Calculated properties

Task: estimate the r²SCAN result for Bi15Mg32CrO72 [P3].
Answer: E_form -2.06 eV per atom

Q: What does HSE06+D3 give for hexagonal InGaO3?
A: The E_form is -1.87 eV per atom.

Task: estimate the r²SCAN result for DyPt2Si2 [P4/nmm].
Answer: E_form -1.17 eV per atom

Task: estimate the HSE result for defect spinel Zn2Ti3O8.
Answer: E_form -2.71 eV per atom